zinc blende CdSe, temperature: 300 by HSE06 => largest eigenvalue of the κl tensor at 300 K (HSE06 + BTE) 10.19 W/mK, directionally averaged lattice thermal conductivity κL of the isotopically pure crystal at 300 K from the HSE06 phonon BTE 10.48 W/mK, 4-phonon scattering normalised by total scattering for heat-transporting modes at 300 K (phonon Boltzmann equation, HSE06 hybrid DFT) 32.0 %, mean free path above which phonons carry half of the heat at 300 K (Boltzmann transport, HSE06) 248.9 nm, aa component of the lattice thermal conductivity tensor at 300 K (phonon Boltzmann equation, DFT-HSE06) 10.19 W/mK, lattice contribution to the thermal conductivity along b at 300 K (Boltzmann transport, HSE06 hybrid functional) 10.19 W/mK; vs lab value: CdSe (hexagonal, point group 6mm, P63mc): thermal conductivity 6.2 W/(m K) (single crystal, in the basal plane, 293 K)
Cd1 Cu2 O4 (I41/a) by HSE06 => largest eigenvalue of the κl tensor at 300 K (HSE06 + BTE) 8.95 W/mK